Computed values

Q: What does r²SCAN give for CoPt2Ge4 (C2/m)?
A: The theoretical energy gap including spin-orbit interaction is 0.00 eV.